DFT results

When tetragonal Al3La2O9Y (space group P4/mmm, No. 123) ((001) biaxial strain, ε = -0.75%) is calculated with LAK (remark: doubtful), the direction-averaged hole mass m_h (harmonic mean) is 0.963 m_0.

When pyrochlore Hf2La2O7 is calculated with LDA (remark: doubtful), the direction-averaged hole mass m_h (harmonic mean) is 0.736 m_0.

We ran r²SCAN on RbAgO (space group I4/mmm) (-1% biaxial strain in the (001) plane) (remark: doubtful) and found that its direction-averaged hole mass m_h (harmonic mean) is 3.791 m_0.

When PbCdSe2 (space group R-3m) is calculated with r²SCAN, the direction-averaged hole mass m_h (harmonic mean) is 0.519 m_0.

We ran PBEsol on hexagonal Al2GaInO6 (space group P-6m2, No. 187) (remark: doubtful) and found that its direction-averaged hole mass m_h (harmonic mean) is 1.770 m_0.

We ran PBE+D3 on a nanosheet of Bi2SeTe2 and found that its direction-averaged hole mass m_h (harmonic mean) is 0.351 m_0.

When NiAs-type MgTe (space group P63/mmc) (+2% biaxial strain in the (10-10) plane) is calculated with revPBE, the direction-averaged hole mass m_h (harmonic mean) is 0.311 m_0, the elastic strain energy is 5.219 meV/atom and the mean in-plane stress σ_∥ (positive = tensile) is 1.485 GPa.

When Ba2HgB2O6 (space group R-3m) is calculated with mBJ (remark: doubtful), the direction-averaged hole mass m_h (harmonic mean) is 1.614 m_0.

We ran PBEsol on cubic ordered Al0.25In0.75P (space group P-43m, No. 215) (fixed AlIn3As4 cell) and found that its direction-averaged hole mass m_h (harmonic mean) is 0.091 m_0.

When rhombohedral ordered Al0.5Ga1.5O3 (space group R3, No. 146) ((10-10) biaxial strain, ε = +1.6%) is calculated with PBEsol, the direction-averaged hole mass m_h (harmonic mean) is 1.349 m_0, the elastic strain energy is 5.494 meV/atom and the mean in-plane stress σ_∥ (positive = tensile) is 6.040 GPa.

When GeBi2Sb2Te7 (space group P3m1) (+0.5% biaxial strain in the (0001) plane) is calculated with rev-vdW-DF2 (remark: doubtful: the gap is so narrow that the bands may be inverted), the direction-averaged hole mass m_h (harmonic mean) is 0.059 m_0.

We ran MS2 on monoclinic K2P4S7 (space group C2/c, No. 15) (remark: doubtful) and found that its direction-averaged hole mass m_h (harmonic mean) is 2.673 m_0.

When trigonal In2LaO6Sb (space group P-3m1, No. 164) is calculated with WC, the direction-averaged hole mass m_h (harmonic mean) is 1.605 m_0.

We ran PBE on monoclinic MgO3Si (space group C2/m, No. 12) (biaxially strained by +4.5% in the (001) plane, cell otherwise fixed) (remark: doubtful) and found that its direction-averaged hole mass m_h (harmonic mean) is 3.089 m_0.

We ran PBEsol on orthorhombic AlBN2 (space group Pmc21, No. 26) (+3% axial strain along [100] at fixed cross-section) (remark: doubtful) and found that its direction-averaged hole mass m_h (harmonic mean) is 0.996 m_0.

We ran PBEsol on hexagonal AlLuO6Sc2 (space group P-6m2, No. 187) and found that its direction-averaged hole mass m_h (harmonic mean) is 1.148 m_0, its G_VRH is 66.25 GPa, its E_VRH is 176.5 GPa, its single-crystal elastic constant C11 is 268.5 GPa and its single-crystal elastic constant C12 is 173.9 GPa.

When NaMgBi (space group P4/nmm) is calculated with r²SCAN, the direction-averaged hole mass m_h (harmonic mean) is 0.335 m_0, the G_VRH is 15.66 GPa, the E_VRH is 39.21 GPa, the single-crystal elastic constant C11 is 62.72 GPa and the single-crystal elastic constant C12 is 4.80 GPa.

When monoclinic O4SiTi (space group P2, No. 3) (+3% [100]/[001] shear strain) is calculated with r²SCAN (remark: doubtful), the direction-averaged hole mass m_h (harmonic mean) is 2.789 m_0.

When tetragonal LuNbO4 (space group P-4m2, No. 115) is calculated with revPBE, the direction-averaged hole mass m_h (harmonic mean) is 1.433 m_0.

In experiments on unstrained CSi (alpha, wurtzite, P63mc), the hole mass is 1 m_e (300 K). We ran r²SCAN on 27R-CSi (space group R3m, No. 160) (biaxially strained by +3% in the (0001) plane, cell otherwise fixed) and found that its direction-averaged hole mass m_h (harmonic mean) is 0.503 m_0, its elastic strain energy is 34.08 meV/atom and its mean in-plane stress σ_∥ (positive = tensile) is 16.60 GPa.

When rhombohedral ordered Sc0.5Al0.5N (space group R3m, No. 160) is calculated with PW91 (remark: doubtful), the direction-averaged hole mass m_h (harmonic mean) is 2.276 m_0.

When rhombohedral Ga2InO6Sc (space group R3, No. 146) is calculated with PBE, the direction-averaged hole mass m_h (harmonic mean) is 1.985 m_0, the G_VRH is 73.48 GPa, the E_VRH is 193.6 GPa, the single-crystal elastic constant C11 is 303.6 GPa and the single-crystal elastic constant C12 is 147.0 GPa.

When InBN2 (space group P3m1) is calculated with r²SCAN, the direction-averaged hole mass m_h (harmonic mean) is 0.421 m_0.

We ran PBEsol on orthorhombic AgRb2Sb (space group Cmcm, No. 63) ((100) biaxial strain, ε = +0.8%) (remark: doubtful) and found that its direction-averaged hole mass m_h (harmonic mean) is 2.047 m_0.